Valence-band holes in ordered Cd0.5Zn0.5Te0.25Se0.75 (space group C2) was studied in HSE06 with spin–orbit coupling, where its thermopower S with 1e+18 carriers/cm³ at 300 K equals 457 uV/K, its thermopower S with 1e+19 carriers/cm³ at 300 K equals 271 uV/K, its thermopower S with 1e+20 carriers/cm³ at 300 K equals 123 uV/K and its thermopower S with 1e+21 carriers/cm³ at 300 K equals 39 uV/K.
Within r2SCAN and r2SCAN+rVV10, Al2InSb3 (space group Cc) is found to have an optical permittivity ε_opt of 11.3, an ε_ionic of 1.59, a refractive index n of 3.36, an optical birefringence of 0.024, a R (below Eg) of 0.293 and an electronic polarizability αe of 34.2 Å³ per formula unit.
Within r2SCAN, B2 CoSc is found to have a first moment of the normalized scandium partial phonon density of states of 219 cm^-1 and a first moment of the normalized cobalt partial phonon density of states of 168 cm^-1.
MnZn4OS4 (space group Cm) was studied in r2SCAN, where its F_vib(50 K) equals 42 meV per atom, its F_vib(100 K) equals 38 meV per atom, its F_vib(200 K) equals 23 meV per atom, its F_vib(298 K) equals -2 meV per atom, its F_vib(600 K) equals -120 meV per atom and its F_vib(1000 K) equals -334 meV per atom.
Within r2SCAN+U, ZnCoFe4O8 (space group F-43m) is found to have a mean atomic volume of 10.8 Å3/atom.
Rb3Sc2Cl9 (space group R-3c) was studied in r2SCAN and r2SCAN+rVV10, where its optical permittivity ε_opt equals 2.90, its ε_ionic equals 4.31, its refractive index n equals 1.70, its optical birefringence equals 0.002, its R (below Eg) equals 0.068 and its electronic polarizability αe equals 35.3 Å³ per formula unit.
Within r2SCAN+rVV10, AgYSrSe3 (space group P21/m) (at 600 K) is found to have an intragranular κ_lat along the a axis (grain size 100 nm) of 0.61 W/m-K, a lattice thermal conductivity along the b axis within a single 100 nm grain of 0.93 W/m-K and an intragrain lattice thermal conductivity along c for a grain size of 100 nm of 0.52 W/m-K.
Sc2H3P3O9 (space group P63/m) was studied in r2SCAN, where its phonon cutoff frequency equals 2506 cm^-1, its ⟨ωph⟩ equals 649 cm^-1, its Debye characteristic temperature from the first moment of the phonon spectrum equals 1245 K, its largest phonon band gap equals 1235 cm^-1, its zero-point energy equals 120.7 meV per atom and its gravimetric heat capacity at constant volume (298 K) equals 0.746 J g⁻¹ K⁻¹.
Electrons in the conduction band of ZrCuKS3 (space group Cmcm) was studied in r2SCAN with spin–orbit coupling (remark: The undoped crystal's own electrons and holes change the coefficient by 10 μV/K or more up to 10¹⁹ per cm³ at 900 K, and the second set's often at heavier doping and lower temperature too. Those values hang on the gap, and on giving electrons and holes the same relaxation time. r2SCAN usually makes a gap too narrow. HSE06 gives these bands a gap of 1.49 eV), where its thermopower S with 1e+18 carriers/cm³ at 300 K equals -635 uV/K, its thermopower S with 1e+19 carriers/cm³ at 300 K equals -437 uV/K, its thermopower S with 1e+20 carriers/cm³ at 300 K equals -243 uV/K and its thermopower S with 1e+21 carriers/cm³ at 300 K equals -72 uV/K.
sillenite-type Bi12SiO20 was studied in r2SCAN (remark: signs depend on the cell's orientation), where its ionic Pockels tensor component r41^ion equals -2.03 pm/V.
ordered CuGeAs0.5P1.5 (space group C2) (at 600 K) was studied in r2SCAN (remark: metallic, and in good metals electrons carry most of the heat; the lattice part leaves out scattering by electrons, so may be too high), where its κph equals 7.0 W/m-K, its isotopically pure lattice thermal conductivity equals 7.0 W/m-K, its lattice thermal conductivity including grain-boundary scattering (100 nm grains) equals 4.0 W/m-K, its lattice thermal diffusivity equals 3.3 mm²/s, its isochoric heat capacity per unit volume equals 2.10 MJ/(m³ K) and its anharmonic linewidth/frequency (heat-capacity-weighted, %) equals 2.4.
Within r2SCAN, Mg2BaO3 (space group Immm) is found to have a per cent change in a-axis length for a unit-cell volume change of 1 per cent of 0.34, an axial strain εb (%) at a volume strain of 1% of 0.27 and a percent change in lattice parameter c per 1% change in volume of 0.38.
InMnCa2O5 (space group P21) was studied in r2SCAN+U, where its phonon cutoff frequency equals 682 cm^-1, its highest zone-center longitudinal optical phonon frequency equals 678 cm^-1, its ⟨ωph⟩ equals 314 cm^-1, its Debye characteristic temperature from the first moment of the phonon spectrum equals 603 K, its largest phonon band gap equals 0 cm^-1 and its zero-point energy equals 58.4 meV per atom.
Lu6WO12 (space group R-3) was studied in r2SCAN, where its mean atomic volume equals 12.8 Å3/atom.
Holes in GaAl7N8 (space group Cm) was studied in r2SCAN with spin–orbit coupling, where its thermopower S with 1e+18 carriers/cm³ at 600 K equals 675 uV/K, its thermopower S with 1e+19 carriers/cm³ at 600 K equals 478 uV/K, its thermopower S with 1e+20 carriers/cm³ at 600 K equals 288 uV/K and its thermopower S with 1e+21 carriers/cm³ at 600 K equals 148 uV/K.
PtSi3As2 (space group P1) was studied in r2SCAN, where its effective e33 along the optimum direction equals 0.53 C/m², its effective d33 along the optimum direction equals 2.6 pC/N, its largest piezoelectric shear constant d equals 4.1 pC/N, its absolute value of the hydrostatic piezoelectric charge coefficient equals 0.8 pC/N, its maximum longitudinal piezoelectric voltage coefficient g33* equals 13.7 mV m/N and its largest squared electromechanical coupling coefficient for thickness vibration equals 0.6 %.